First-principles data

At the r2SCAN+rVV10 level, (Li, Hf) co-doped layered hexagonal AlN with 12.5% Li and 25% Hf on the cation sites, layers held flat (stress-free, one quasi-random Al30Hf12Li6N48 cell) (remark: not checked against measurements) shows a lattice constant a of 3.444 Å and a lattice constant c of 4.273 Å.

According to LDA, yttrium-doped HfO2 in the polar Pca2_1 phase, Y on 12.5% of cation sites with compensating V_O on 3.12% of O sites ((001) film at -2% biaxial strain, one quasi-random Hf28Y4O62 cell) (remark: not checked against measurements) has a lattice constant a of 5.084 Å, a lattice constant b of 4.916 Å and a lattice constant c of 5.135 Å.